First-principles data

- fluorinated m-HfO2(-111) with 18.3 F/nm², reaction Hf(THF)* + 4 F* → Hf vacancy + HfF4(THF)(g) at a top Hf atom (originally bonded to 6 F; already out on the surface, 6.3 Å from its lattice site), for a reconstructed variant of the surface, lateral cell area 1.31 nm²: ωB97M-V//r2SCAN+rVV10 (remark: not checked against measurements; a state may be metastable; the surface has many rebuilt forms, and lower ones may exist; the surface is metastable, as it has a lower form) desorption energy of the etching product 3.18 eV
- (110) surface of CuCl, reaction Cu(hfac)* → Cu vacancy + Cu(hfac)(g) at a top Cu atom (originally bonded to 3 Cl), periodic surface cell, 1.60 nm² in area: HSE06-D3(BJ)//r2SCAN+rVV10 (remark: not checked against measurements; the whole slab distorted, so it may not be the real surface) desorption energy of the etching product 2.01 eV
- adatom-bearing Ni(111), reaction Ni(PF3)4* → Ni(PF3)4(g) at the added Ni atom (originally bonded to 3 Ni), periodic surface cell, 1.30 nm² in area: RPBE//r2SCAN+rVV10 (remark: not checked against measurements; a state may be metastable) desorption energy of the etching product -0.53 eV
- clean NiO(100) slab, reaction NiCl2(CO)2* + 2 H* (on O) → Ni vacancy holding 2 H + NiCl2(CO)2(g) at a top Ni atom (originally bonded to 5 O), periodic surface cell, 1.38 nm² in area: RPBE//r2SCAN+rVV10 (remark: not checked against measurements; a state may be metastable; another spin state is close in energy; electrons also move or pair) desorption energy of the etching product 1.15 eV
- amorphous SiO2 with 1.4 free OH per nm², reaction Si(tfac)4* + 4 H* (on O) → Si vacancy holding 4 H + Si(tfac)4(g) (tfac = trifluoroacetylacetonate) at a top Si atom (originally bonded to 4 O), 1.45 nm² cell: rev-vdW-DF2//r2SCAN+rVV10 (remark: not checked against measurements; a state may be metastable; another Si also takes a fifth neighbour, which the equation doesn't show; crowded by its periodic images; one patch of a glass that a learned potential made; the site is in a strained three-membered ring; the surface is metastable, as it has a lower form) desorption energy of the etching product 2.25 eV
- six-coordinate site of α-AlF3(01-12), reaction Al(acnac)3* → Al vacancy + Al(acnac)3(g) (acnac = 4-iminopent-2-en-2-olate) at a top Al atom (originally bonded to 6 F), periodic surface cell, 1.92 nm² in area: HSE06-D3(BJ)//r2SCAN+rVV10 (remark: not checked against measurements; a state may be metastable; crowded by its periodic images) desorption energy of the etching product 3.74 eV
- fluorinated β-Ga2O3(010) with 11.6×10¹⁴ F/cm², reaction Ga(NH2)3* → Ga vacancy + Ga(NH2)3(g) at a top Ga atom (originally bonded to 3 F and 2 O), periodic surface cell, 1.37 nm² in area: RPBE//r2SCAN+rVV10 (remark: not checked against measurements; a state may be metastable; the surface is metastable, as it has a lower form) desorption energy of the etching product 3.33 eV
- adatom-bearing Co(0001), reaction Co(HCOO)2* → Co(HCOO)2(g) at the added Co atom (originally bonded to 3 Co), periodic surface cell, 1.31 nm² in area: rev-vdW-DF2//r2SCAN+rVV10 (remark: not checked against measurements; a state may be metastable) desorption energy of the etching product 3.26 eV
- (111) surface of BaF2, reaction Ba(OCH3)2* → Ba vacancy + Ba(OCH3)2(g) at a top Ba atom (originally bonded to 7 F), periodic surface cell, 1.48 nm² in area: HSE06-D3(BJ)//r2SCAN+rVV10 (remark: not checked against measurements) desorption energy of the etching product 5.70 eV
- FeCl2(10-14), reaction Fe(py)2* + 2 Cl* → Fe vacancy + FeCl2(py)2(g) (py = pyridine) at a top Fe atom (originally bonded to 5 Cl), 1.50 nm² cell: r2SCAN+rVV10 (remark: not checked against measurements; includes a rearrangement of the surface; the vacancy's form may be peculiar to r2SCAN+rVV10) desorption energy of the etching product 1.57 eV
- β-ZrF4 (-111) surface, reaction Zr(Me2amd)2* + 2 F* → Zr vacancy + ZrF2(Me2amd)2(g) (Me2amd = N,N'-dimethylacetamidinate) at a top Zr atom (originally bonded to 6 F), periodic surface cell, 1.80 nm² in area: rev-vdW-DF2//r2SCAN+rVV10 (remark: not checked against measurements) desorption energy of the etching product 1.90 eV
- (10-14) surface of MnCl2, reaction Mn(OCH3)* + Cl* → Mn vacancy + MnCl(OCH3)(g) at a top Mn atom (originally bonded to 5 Cl), periodic surface cell, 1.58 nm² in area: r2SCAN+rVV10 (remark: not checked against measurements) desorption energy of the etching product 3.20 eV
- In2O3(111) (bixbyite, Ia-3, fluorinated surface, 3.4 F/nm²), reaction In(OH)3* → In vacancy + In(OH)3(g) at a top In atom (originally bonded to 3 O and 3 F), periodic surface cell, 1.78 nm² in area: rev-vdW-DF2//r2SCAN+rVV10 (remark: not checked against measurements) desorption energy of the etching product 5.82 eV
- (110) surface of MgF2, reaction Mg(Me2amd)* + F* → Mg vacancy + MgF(Me2amd)(g) (Me2amd = N,N'-dimethylacetamidinate) at a top Mg atom (originally bonded to 5 F), periodic surface cell, 1.58 nm² in area: rev-vdW-DF2//r2SCAN+rVV10 (remark: not checked against measurements) desorption energy of the etching product 4.93 eV
- ScF3(100) at its fivefold site, reaction Sc(dmae)3* → Sc vacancy + Sc(dmae)3(g) (dmae = 2-dimethylaminoethoxide) at a top Sc atom (originally bonded to 5 F), periodic surface cell, 1.62 nm² in area: rev-vdW-DF2//r2SCAN+rVV10 (remark: not checked against measurements; crowded by its periodic images; includes a rearrangement of the surface; the vacancy's form may be peculiar to r2SCAN+rVV10) desorption energy of the etching product 6.20 eV
- (-111) surface of HfF4, reaction Hf(hfac)* + 3 F* → Hf vacancy + HfF3(hfac)(g) at a top Hf atom (originally bonded to 6 F), periodic surface cell, 1.78 nm² in area: ωB97M-V//r2SCAN+rVV10 (remark: not checked against measurements) desorption energy of the etching product 3.42 eV
- (001) surface of SnF4, reaction Sn(C2H5)* + 3 F* → Sn vacancy + SnF3(C2H5)(g) at a top Sn atom (originally bonded to 6 F), periodic surface cell, 1.65 nm² in area: HSE06-D3(BJ)//r2SCAN+rVV10 (remark: not checked against measurements) desorption energy of the etching product 4.37 eV
- (110) surface of α-PdCl2, reaction PdH* + Cl* → Pd vacancy + PdHCl(g) at a top Pd atom (originally bonded to 4 Cl), periodic surface cell, 1.55 nm² in area: RPBE//r2SCAN+rVV10 (remark: not checked against measurements) desorption energy of the etching product 2.12 eV
- (0001) surface of fluorinated α-Al2O3, 10.2 F atoms/nm², reaction Al(CH3CN)2* + 3 F* → Al vacancy + AlF3(CH3CN)2(g) at a top Al atom (originally bonded to 3 F and 3 O), for a reconstructed variant of the surface, lateral cell area 1.37 nm²: HSE06-D3(BJ)//r2SCAN+rVV10 (remark: not checked against measurements; a state may be metastable; the surface has many rebuilt forms, and lower ones may exist) desorption energy of the etching product 5.77 eV
- (110) surface of CoF2, reaction Co(acac)* + F* → Co vacancy + CoF(acac)(g) at a top Co atom (originally bonded to 5 F), periodic surface cell, 1.25 nm² in area: rev-vdW-DF2//r2SCAN+rVV10 (remark: not checked against measurements; its electronic state is in doubt) desorption energy of the etching product 3.09 eV
- β-ZrF4(100) bearing one additional ZrF4 unit, reaction Zr(N2H4)* + 4 F* → ZrF4(N2H4)(g) at the added Zr atom (originally bonded to 6 F), periodic surface cell, 1.54 nm² in area: ωB97M-V//r2SCAN+rVV10 (remark: not checked against measurements) desorption energy of the etching product 3.19 eV
- CoCl2(10-14) with one added CoCl2 unit, reaction Co(N2H4)2* + 2 Cl* → CoCl2(N2H4)2(g) at the added Co atom (originally bonded to 4 Cl), periodic surface cell, 1.49 nm² in area: RPBE//r2SCAN+rVV10 (remark: not checked against measurements; another spin state is close in energy; its electronic state is in doubt) desorption energy of the etching product 0.35 eV
- GaF3 in the amorphous phase, reaction Ga(PMe3)2* + 3 F* → Ga vacancy + GaF3(PMe3)2(g) at a top Ga atom (originally bonded to 5 F), periodic surface cell, 1.39 nm² in area: ωB97M-V//r2SCAN+rVV10 (remark: not checked against measurements; one site of one small amorphous model) desorption energy of the etching product 4.15 eV
- (001) surface of CuCl2, reaction Cu(dmae)* + Cl* → Cu vacancy + CuCl(dmae)(g) (dmae = 2-dimethylaminoethoxide) at a top Cu atom (originally bonded to 4 Cl), periodic surface cell, 1.67 nm² in area: HSE06-D3(BJ)//r2SCAN+rVV10 (remark: not checked against measurements; a lower magnetic state may exist; its electronic state is in doubt) desorption energy of the etching product 3.17 eV